TiCuPt3Al (space group Amm2) by r²SCAN => electronic density of states near the Fermi level (within about 0.2 eV) 0.557 states/eV per atom
Fe2MnPd (space group Fm-3m), at 15 GPa by vdW-DF-cx => electronic density of states near the Fermi level (within about 0.2 eV) 1.859 states/eV per atom, Fermi-surface average of vF 1.669 10⁵ m/s, spin polarization near EF -14.62 %, max. atomic spin moment ms 2.397 μB
SrAu4Bi4 (space group I4/m) by rMS-RPBEl => electronic density of states near the Fermi level (within about 0.2 eV) 0.303 states/eV per atom
HfNi2Si2 (space group I4/mmm), -0.5% uniaxial strain along [110] by PBEsol => electronic density of states near the Fermi level (within about 0.2 eV) 0.529 states/eV per atom, total energy per atom referenced to zero strain 0.228 meV atom⁻¹, uniaxial stress (tension positive) -1.043 GPa
ZrPt7 (space group Fm-3m), -1.5% uniaxial strain along [111] by v2-sregTM => electronic density of states near the Fermi level (within about 0.2 eV) 0.981 states/eV per atom
MoPdPt (space group Cmmm) by HSE06 => electronic density of states near the Fermi level (within about 0.2 eV) 0.608 states/eV per atom, G_Hill 115.4 GPa, Hill-averaged Young's modulus 300.1 GPa, νH 0.300, longitudinal sound velocity vl (polycrystalline) 5.228 km/s, polycrystalline transverse sound velocity 2.795 km/s
Zr6AlCrO2 (space group Amm2), at 2 GPa by PBEsol => electronic density of states near the Fermi level (within about 0.2 eV) 0.727 states/eV per atom
Ni4GeSi (space group P4/mmm) by LDA => electronic density of states near the Fermi level (within about 0.2 eV) 0.402 states/eV per atom
TaSSe, 2D form, +1% uniaxial strain along a shortest lattice vector by r²SCAN => electronic density of states near the Fermi level (within about 0.2 eV) 0.798 states/eV per atom, total energy per atom referenced to zero strain 1.029 meV atom⁻¹, σ2D (uniaxial, tensile positive) 1.006 N/m
WMoIr2Co4 (space group Amm2), +0.5% biaxial strain in the (001) plane by r²SCAN => electronic density of states near the Fermi level (within about 0.2 eV) 0.505 states/eV per atom, spin polarization near EF 12.10 %, max. atomic spin moment ms 1.192 μB
Ni4Cu3 (space group I4/mmm), +1.5% biaxial strain in the (001) plane by r²SCAN => electronic density of states near the Fermi level (within about 0.2 eV) 0.925 states/eV per atom, spin polarization near EF -63.41 %, max. atomic spin moment ms 0.678 μB, total energy per atom referenced to zero strain 2.506 meV atom⁻¹, average in-plane stress (tensile positive) 2.448 GPa
Ta3VC4 (space group Pm-3m) by TASK => electronic density of states near the Fermi level (within about 0.2 eV) 0.422 states/eV per atom
NpCo2Ge2 (space group I4/mmm) by PBEsol => electronic density of states near the Fermi level (within about 0.2 eV) 1.908 states/eV per atom, spin polarization near EF 71.40 %, max. atomic spin moment ms 3.374 μB
SrAg2Sn3 (space group P6/mmm) by r²SCAN => electronic density of states near the Fermi level (within about 0.2 eV) 0.326 states/eV per atom
MgTi3Co4 (space group R-3m) by r²SCAN (remark: doubtful) => electronic density of states near the Fermi level (within about 0.2 eV) 0.329 states/eV per atom, spin polarization near EF 85.99 %, max. atomic spin moment ms 1.179 μB
tetragonal yttrium dicarbide, +2% uniaxial strain along [110] by LDA => electronic density of states near the Fermi level (within about 0.2 eV) 0.239 states/eV per atom, Fermi-surface average of vF 9.815 10⁵ m/s, total energy per atom referenced to zero strain 3.603 meV atom⁻¹, uniaxial stress (tension positive) 4.410 GPa
Ba2PtNi3 (space group R-3m) by PBEsol => electronic density of states near the Fermi level (within about 0.2 eV) 0.498 states/eV per atom
Co7Ir (space group P4/mmm) by PBEsol => electronic density of states near the Fermi level (within about 0.2 eV) 1.243 states/eV per atom, spin polarization near EF -63.91 %, max. atomic spin moment ms 1.827 μB
W2GeSn3 (space group Cm) by optB88-vdW => electronic density of states near the Fermi level (within about 0.2 eV) 0.301 states/eV per atom
L21 TiFe2Ga, +1.5% biaxial strain in the (001) plane by MS1 (remark: doubtful: the cells may differ in a second way, such as a distortion that only some of them made, so their differences needn't come from the stated change) => electronic density of states near the Fermi level (within about 0.2 eV) 0.276 states/eV per atom
La2AgGa (space group Fm-3m) by HSE06 => electronic density of states near the Fermi level (within about 0.2 eV) 0.695 states/eV per atom, Fermi-surface average of vF 2.712 10⁵ m/s, G_Hill 23.07 GPa, Hill-averaged Young's modulus 60.33 GPa, elastic constant C11 75.16 GPa, elastic constant C12 40.86 GPa
Mn5Ir4 (space group I4/mmm), at 12 GPa by LDA (remark: not the ground state) => electronic density of states near the Fermi level (within about 0.2 eV) 1.211 states/eV per atom, spin polarization near EF 1.49 %, max. atomic spin moment ms 1.083 μB
ZrCuGe (space group P4/nmm) by r²SCAN => electronic density of states near the Fermi level (within about 0.2 eV) 0.369 states/eV per atom
TiAg5 (space group Cmmm) by r²SCAN => electronic density of states near the Fermi level (within about 0.2 eV) 0.515 states/eV per atom, spin polarization near EF 18.99 %, max. atomic spin moment ms 1.295 μB
tetramanganese nitride (Mn4N) (space group Pm-3m), +1.6% uniaxial strain along [111], other dimensions held by HSE06 => electronic density of states near the Fermi level (within about 0.2 eV) 0.518 states/eV per atom, spin polarization near EF -80.20 %, max. atomic spin moment ms 4.179 μB [experimental value: unstrained Mn4N (Pm-3m): ordered moment 3.8 μB (for Mn, 1a site)]
Ni4Cu3Zn (space group I4/mmm), -2.4% biaxial strain in the (100) plane, other dimensions held by PBEsol (remark: doubtful: the average over energy may be far from the value at the Fermi level itself, and can even change the other way) => electronic density of states near the Fermi level (within about 0.2 eV) 1.088 states/eV per atom
LiOsBr6 (space group R-3m), at 1 GPa by PBEsol => electronic density of states near the Fermi level (within about 0.2 eV) 0.696 states/eV per atom, spin polarization near EF 13.61 %, max. atomic spin moment ms 1.548 μB
Ba3LaZn4 (space group P4/mmm) by r²SCAN => electronic density of states near the Fermi level (within about 0.2 eV) 0.793 states/eV per atom
Ca2N2Br (space group C2/c), -0.5% biaxial strain in the (010) plane by v2-sregTM (remark: doubtful: the average over energy may be far from the value at the Fermi level itself, and can even change the other way) => electronic density of states near the Fermi level (within about 0.2 eV) 0.386 states/eV per atom
Zn2In2GaGe (space group P1), +0.8% biaxial strain in the (001) plane by HSE06 (remark: doubtful: this method may have relaxed the cell to another structure than the given one) => electronic density of states near the Fermi level (within about 0.2 eV) 0.312 states/eV per atom, total energy per atom referenced to zero strain 0.764 meV atom⁻¹, average in-plane stress (tensile positive) 0.705 GPa
Zr4CuIn3 (space group P4/mmm) by r2SCAN+SOC => electronic density of states near the Fermi level (within about 0.2 eV) 0.559 states/eV per atom
LaNiGa3 (space group I4mm), -0.75% uniaxial strain along [001] by PBEsol => electronic density of states near the Fermi level (within about 0.2 eV) 0.491 states/eV per atom, total energy per atom referenced to zero strain 0.387 meV atom⁻¹, uniaxial stress (tension positive) -0.710 GPa